First-principles data

Compound & Space group & Method & Result \\
\hline
tetragonal CuAgRb$_2$Br$_4$Cl$_2$ & I4/mmm & r2SCAN+rVV10 & volume 27.3 Å³/atom \\
monoclinic Ca$_4$PI$_5$ & C2/m & r2SCAN+rVV10 & bulk modulus 24 GPa \\
tetragonal GaAu$_6$Mn$_2$ & P4$_2$/mnm & r2SCAN & net magnetic moment 0.98 μB/atom \\
monoclinic TcPbBr$_6$ & C2/m & r2SCAN+rVV10 & mean electron effective mass 7.40 m_e \\
tetragonal SnGaV$_4$ & P4/mmm & r2SCAN & states at the Fermi level per eV per atom of its element (V 3d) 1.08; states at the Fermi level per eV per atom of its element (Ga 4s) 0.020; states at the Fermi level per eV per atom of its element (Ga 4p) 0.098; states at the Fermi level per eV per atom of its element (Sn 5s) 0.046; states at the Fermi level per eV per atom of its element (Sn 5p) 0.087 \\
orthorhombic RuCoSr$_4$O$_8$ & Cmmm & r2SCAN+U & distance to the next valence band of its spin 0.23 eV \\
Mg3HfZr2N6 & C2/m & r2SCAN & bulk modulus 192 GPa \\
monoclinic Eu$_3$GdP$_4$O$_{16}$ & Cm & HSE06 & calculated band gap 3.27 eV \\